Calculated properties

a-SiO2 (4.1 OH/nm²), GeH4 adsorbed, surface cell area 1.45 nm² by transition-state theory on ωB97M-V//r2SCAN+rVV10 (remark: not checked against measurements; one patch of a glass that a learned potential made; the reference surface relaxed to a lower form; the slab has a lower form) => molecular desorption activation energy from the local Arrhenius slope at 250 °C 0.25 eV, base-10 logarithm of the rate constant for desorption of the intact molecule in s⁻¹ at 150 °C 11.2, base-10 logarithm of the rate constant for desorption of the intact molecule in s⁻¹ at 250 °C 11.8, base-10 logarithm of the rate constant for desorption of the intact molecule in s⁻¹ at 350 °C 12.2, base-10 logarithm of the rate constant for desorption of the intact molecule in s⁻¹ at 450 °C 12.4
bare TiN(100), bis(ethylbenzene)molybdenum adsorbed on a full inhibitor layer of bis(dimethylamino)dimethylsilane (bound by SiMe2(NMe2)2 → SiC4H12N* + C2H6N*; 1.1 per nm²), less one molecule per cell,, 1.78 nm² cell by transition-state theory on optB88-vdW//r2SCAN+rVV10 (remark: not checked against measurements; a structure isn't fully relaxed; with estimated vibrations) => molecular desorption activation energy from the local Arrhenius slope at 250 °C 1.03 eV, base-10 logarithm of the rate constant for desorption of the intact molecule in s⁻¹ at 150 °C 6.5, base-10 logarithm of the rate constant for desorption of the intact molecule in s⁻¹ at 250 °C 8.8, base-10 logarithm of the rate constant for desorption of the intact molecule in s⁻¹ at 350 °C 10.4
a-HfO2 (6.7 OH/nm²), dichlorobis(cyclopentadienyl)hafnium adsorbed on a full inhibitor layer of aniline (bound by aniline + OH* → C6H6N* + H2O; 4.2 per nm²), surface cell area 1.19 nm² by transition-state theory on r2SCAN+rVV10 (remark: not checked against measurements; one patch of a glass that a learned potential made; with estimated vibrations) => molecular desorption activation energy from the local Arrhenius slope at 250 °C 0.62 eV, log10 of the frequency factor for molecular desorption in s⁻¹ at 250 °C 17.6, base-10 logarithm of the rate constant for desorption of the intact molecule in s⁻¹ at 150 °C 10.2, base-10 logarithm of the rate constant for desorption of the intact molecule in s⁻¹ at 250 °C 11.6, base-10 logarithm of the rate constant for desorption of the intact molecule in s⁻¹ at 350 °C 12.6
Cu2O(100) with bridging OH at an areal density of 5.6/nm², standing in for copper's native oxide, dicarbonyl(cyclopentadienyl)(ethyl)ruthenium adsorbed, surface cell area 1.43 nm² by transition-state theory on optB88-vdW//r2SCAN+rVV10 (remark: not checked against measurements) => molecular desorption activation energy from the local Arrhenius slope at 250 °C 0.74 eV, base-10 logarithm of the rate constant for desorption of the intact molecule in s⁻¹ at 150 °C 8.8, base-10 logarithm of the rate constant for desorption of the intact molecule in s⁻¹ at 250 °C 10.5, base-10 logarithm of the rate constant for desorption of the intact molecule in s⁻¹ at 350 °C 11.7, base-10 logarithm of the rate constant for desorption of the intact molecule in s⁻¹ at 450 °C 12.5
pristine W(110), MoCl5 adsorbed on a full inhibitor layer of methanethiol (bound by MeSH → CH3S* + ½ H2; 8.1 per nm²), surface cell area 1.48 nm² by transition-state theory on optB88-vdW//r2SCAN+rVV10 (remark: not checked against measurements; each molecule is taken to wait as the bound ion; the adsorbed precursor is ionized, so this holds only at about one per cell; with estimated vibrations) => molecular desorption activation energy from the local Arrhenius slope at 400 °C 1.95 eV, base-10 logarithm of the rate constant for desorption of the intact molecule in s⁻¹ at 250 °C -2.0, base-10 logarithm of the rate constant for desorption of the intact molecule in s⁻¹ at 400 °C 2.3, base-10 logarithm of the rate constant for desorption of the intact molecule in s⁻¹ at 550 °C 4.9
amorphous Si3N4 with surface densities of 4.3 NH2 and 4.3 NH per nm², bis(ethylcyclopentadienyl)ruthenium adsorbed on a full inhibitor layer of benzoic acid (bound by PhCOOH + NH2* → C7H5O2* + NH3; 4.3 per nm²), less one molecule per cell,, surface cell area 1.16 nm² by transition-state theory on HSE06-D3(BJ)//r2SCAN+rVV10 (remark: not checked against measurements; one patch of a glass that a learned potential made; the slab has a lower form; with estimated vibrations) => molecular desorption activation energy from the local Arrhenius slope at 250 °C 0.72 eV, base-10 logarithm of the rate constant for desorption of the intact molecule in s⁻¹ at 150 °C 9.6, base-10 logarithm of the rate constant for desorption of the intact molecule in s⁻¹ at 250 °C 11.3, base-10 logarithm of the rate constant for desorption of the intact molecule in s⁻¹ at 350 °C 12.4
a-Al2O3 (7.2 OH/nm²), bis(ethylcyclopentadienyl)ruthenium adsorbed on a full inhibitor layer of acetylacetone (enol) (bound by Hacac + OH* → C5H7O2* + H2O; 3.6 per nm²), surface cell area 1.11 nm² by transition-state theory on r2SCAN+rVV10 (remark: not checked against measurements; crowded by its periodic images; one patch of a glass that a learned potential made; the slab has a lower form; with estimated vibrations) => molecular desorption activation energy from the local Arrhenius slope at 250 °C 0.60 eV, log10 of the frequency factor for molecular desorption in s⁻¹ at 250 °C 18.2, base-10 logarithm of the rate constant for desorption of the intact molecule in s⁻¹ at 150 °C 11.1, base-10 logarithm of the rate constant for desorption of the intact molecule in s⁻¹ at 250 °C 12.5
AlN(0001), with NH2 on three in four of the top Al atoms and NH3 on the rest, tricarbonyl(cycloheptatriene)molybdenum adsorbed, 1.00 nm² cell by transition-state theory on r2SCAN+rVV10 (remark: not checked against measurements; the polar slab has an unscreened field) => molecular desorption activation energy from the local Arrhenius slope at 250 °C 0.61 eV, log10 of the frequency factor for molecular desorption in s⁻¹ at 250 °C 17.7, base-10 logarithm of the rate constant for desorption of the intact molecule in s⁻¹ at 150 °C 10.4, base-10 logarithm of the rate constant for desorption of the intact molecule in s⁻¹ at 250 °C 11.8, base-10 logarithm of the rate constant for desorption of the intact molecule in s⁻¹ at 350 °C 12.8
pristine Ru(0001), RuO4 adsorbed on a full inhibitor layer of pivalic acid (bound by tBuCOOH → C5H9O2* + ½ H2; 3.8 per nm²), less one molecule per cell,, surface cell area 1.57 nm² by transition-state theory on r2SCAN+rVV10 (remark: not checked against measurements; the inhibitors move aside, over an unknown barrier; with estimated vibrations) => molecular desorption activation energy from the local Arrhenius slope at 250 °C 4.75 eV, log10 of the frequency factor for molecular desorption in s⁻¹ at 250 °C 17.7, base-10 logarithm of the rate constant for desorption of the intact molecule in s⁻¹ at 150 °C -38.8, base-10 logarithm of the rate constant for desorption of the intact molecule in s⁻¹ at 250 °C -28.0, base-10 logarithm of the rate constant for desorption of the intact molecule in s⁻¹ at 350 °C -20.7
Si0.5Ge0.5(100), with OH on each dimer's Si and H on its Ge, on alternate sides of the row, butanethiol adsorbed, surface cell area 1.22 nm² by transition-state theory on HSE06-D3(BJ)//r2SCAN+rVV10 (remark: not checked against measurements; one random arrangement of the alloy) => molecular desorption activation energy from the local Arrhenius slope at 250 °C 0.63 eV, base-10 logarithm of the rate constant for desorption of the intact molecule in s⁻¹ at 150 °C 9.7, base-10 logarithm of the rate constant for desorption of the intact molecule in s⁻¹ at 250 °C 11.2, base-10 logarithm of the rate constant for desorption of the intact molecule in s⁻¹ at 350 °C 12.2, base-10 logarithm of the rate constant for desorption of the intact molecule in s⁻¹ at 450 °C 12.8
bare Mo(110), MoF6 adsorbed, 1.12 nm² cell by transition-state theory on rev-vdW-DF2//r2SCAN+rVV10 (remark: this method missed its lab check on desorption) => molecular desorption activation energy from the local Arrhenius slope at 250 °C 2.51 eV, base-10 logarithm of the rate constant for desorption of the intact molecule in s⁻¹ at 150 °C -13.9, base-10 logarithm of the rate constant for desorption of the intact molecule in s⁻¹ at 250 °C -8.1, base-10 logarithm of the rate constant for desorption of the intact molecule in s⁻¹ at 350 °C -4.3, base-10 logarithm of the rate constant for desorption of the intact molecule in s⁻¹ at 450 °C -1.5
bare Cu(111), RuO4 adsorbed on a full inhibitor layer of acetic acid (bound by AcOH → C2H3O2* + ½ H2; 6.7 per nm²), 1.48 nm² cell by transition-state theory on rev-vdW-DF2//r2SCAN+rVV10 (remark: not checked against measurements; the adsorbed precursor is ionized, so this holds only at about one per cell; with estimated vibrations) => molecular desorption activation energy from the local Arrhenius slope at 250 °C 0.61 eV, base-10 logarithm of the rate constant for desorption of the intact molecule in s⁻¹ at 150 °C 8.1, base-10 logarithm of the rate constant for desorption of the intact molecule in s⁻¹ at 250 °C 9.5, base-10 logarithm of the rate constant for desorption of the intact molecule in s⁻¹ at 350 °C 10.4
hydroxylated monoclinic ZrO2(-111), with 4.5 bridging OH per nm², bis(ethylcyclopentadienyl)ruthenium adsorbed on a full inhibitor layer of 3-hexyne (bound by hexyne + H* → C6H11*; 3.0 per nm²), 1.33 nm² cell by transition-state theory on r2SCAN+rVV10 (remark: not checked against measurements; with estimated vibrations) => molecular desorption activation energy from the local Arrhenius slope at 250 °C 0.57 eV, log10 of the frequency factor for molecular desorption in s⁻¹ at 250 °C 18.2, base-10 logarithm of the rate constant for desorption of the intact molecule in s⁻¹ at 150 °C 11.5, base-10 logarithm of the rate constant for desorption of the intact molecule in s⁻¹ at 250 °C 12.8
amorphous Ta2O5 with 4.7 OH per nm², HfI4 adsorbed, 1.27 nm² cell by transition-state theory on r2SCAN+rVV10 (remark: not checked against measurements; includes a surface proton's move; one patch of a glass that a learned potential made; the slab has a lower form) => molecular desorption activation energy from the local Arrhenius slope at 250 °C 2.46 eV, log10 of the frequency factor for molecular desorption in s⁻¹ at 250 °C 18.0, base-10 logarithm of the rate constant for desorption of the intact molecule in s⁻¹ at 150 °C -11.4, base-10 logarithm of the rate constant for desorption of the intact molecule in s⁻¹ at 250 °C -5.8, base-10 logarithm of the rate constant for desorption of the intact molecule in s⁻¹ at 350 °C -2.0, base-10 logarithm of the rate constant for desorption of the intact molecule in s⁻¹ at 450 °C 0.8
disordered RuO2 layer on Ru(0001), with 3.8 OH per nm² (a model of ruthenium's native oxide), acetic acid adsorbed, 1.57 nm² cell by transition-state theory on optB88-vdW//r2SCAN+rVV10 (remark: not checked against measurements; its electronic state is in doubt; one patch of a glass that a learned potential made) => molecular desorption activation energy from the local Arrhenius slope at 250 °C 1.27 eV, base-10 logarithm of the rate constant for desorption of the intact molecule in s⁻¹ at 150 °C 2.5, base-10 logarithm of the rate constant for desorption of the intact molecule in s⁻¹ at 250 °C 5.4, base-10 logarithm of the rate constant for desorption of the intact molecule in s⁻¹ at 350 °C 7.4, base-10 logarithm of the rate constant for desorption of the intact molecule in s⁻¹ at 450 °C 8.8